First-principles data

Calculations on RbMnCrSe$_{3}$ (space group P2$_{1}$/m, monoclinic) with DFT (r2SCAN) yield an AFM–PM transition temperature T$_{N}$ of 265 K and a magnon band width of 137 meV.
Calculations on LaCrSi (space group Pnma, orthorhombic) with DFT (r2SCAN) yield an AFM–PM transition temperature T$_{N}$ of 825 K, a magnetic transition temperature (MFA) of 1120 K and a magnon band width of 164 meV.
Calculations on FeNi$_{4}$Al$_{5}$ (space group P4/mmm, tetragonal) with DFT (r2SCAN) (remark: With all its spins parallel, the crystal lies 18 meV per spin above this order in r2SCAN, which is far less than in the model. So its spins don't follow the model, and none of these values can be relied on) yield an AFM–PM transition temperature T$_{N}$ of 254 K, a magnetic transition temperature (MFA) of 419 K, a paramagnetic Curie–Weiss temperature of -158 K, a magnon band width of 129 meV and a maximum spin-wave velocity of 43 km s⁻¹.
With DFT (r2SCAN), we obtain for BaMnPF (space group P4/nmm, tetragonal) an AFM–PM transition temperature T$_{N}$ of 229 K, a magnetic transition temperature (MFA) of 1070 K, a magnon band width of 126 meV and a maximum spin-wave velocity of 32 km s⁻¹.